DFT results

formula	case	method	remark	core-level Ga 2p binding-energy shift (relative to its element's mean in the defect-free film) [eV]
a-InGaZnO4 cooled at a rate of 270 × 10¹² K/s	Ga atom (with a share of the trapped electrons; neighbours O at 1.82, 1.90 and 1.93 Å; nearest metal In at 2.72 Å; 1.63 Å from the defect) at an O vacancy (charge 0; the missing O was bonded to 2 In and 1 Ga; nearest metals Ga at 1.6 Å, In at 1.7 Å, In at 2.5 Å, In at 3.5 Å and In at 3.5 Å)	HSE06 ΔSCF on r2SCAN geometries	not checked against measurements; a learned potential made the glass	-0.46
amorphous Ga2O3	Ga atom (neighbours O at 1.86, 1.88, 1.91, 1.94 and 2.07 Å; nearest metal Ga at 2.80 Å; 2.57 Å from the defect) at interstitial H (charge +1; as a hydroxyl; nearest metals Ga at 2.5 Å, Ga at 2.6 Å, Ga at 2.6 Å, Ga at 3.2 Å and Ga at 3.3 Å)	r2SCAN ΔSCF	not checked against measurements; a learned potential made the glass; without the cell's charged background, about 0.2 eV higher per unit of positive charge	0.14